Computed values

According to r²SCAN+rVV10, NiMnTeS (R3m) has a quadrupole coupling size (Mn) of 30.6 MHz, a highest NQR line (Mn) of 9.19 MHz, a field gradient Vzz (Te) of -4.69 ×10²¹ V/m², a field gradient's asymmetry (Te) of 0.00, a field gradient Vzz (S) of 2.35 ×10²¹ V/m² and a field gradient's asymmetry (S) of 0.00.